DFT results

PET-OMat-S (machine-learned potential) predicts that BaNiCu (P6̄m2, #187) has a lowest optical phonon at the zone centre (negative if imaginary) of 93.98 cm⁻¹.

PBEsol predicts that GeS₂ (I4₁/amd, #141) has a lowest optical phonon at the zone centre (negative if imaginary) of -191.1 cm⁻¹.

r2SCAN+D3(BJ)-ATM gives BaBiBO₄ (C2/m, #12) a lowest optical phonon at the zone centre (negative if imaginary) of 49.01 cm⁻¹, a mean electronic relative permittivity of 3.857 and a long-wavelength refractive index (mean over directions) of 1.964.

PBEsol predicts that Lu₄S₂TeSeH₄ (C2/m, #12) has a lowest optical phonon at the zone centre (negative if imaginary) of 82.17 cm⁻¹, a mean electronic relative permittivity of 9.641 and a long-wavelength refractive index (mean over directions) of 3.105.

PBEsol gives Zr₂InN MAX phase (+1.5% equibiaxial strain in (0001)) a lowest optical phonon at the zone centre (negative if imaginary) of 66.65 cm⁻¹.

PBEsol predicts that Rb2LiIrF6 (Fm-3m) has a lowest optical phonon at the zone centre (negative if imaginary) of 92.89 cm⁻¹.

rVV10 predicts that Sb₄Se₃ (Pnma, #62) (under 1 GPa) has a lowest optical phonon at the zone centre (negative if imaginary) of 20.24 cm⁻¹.

r²SCAN gives Cd₂SnSiBi₄ (I4̄2m, #121) a lowest optical phonon at the zone centre (negative if imaginary) of 13.77 cm⁻¹.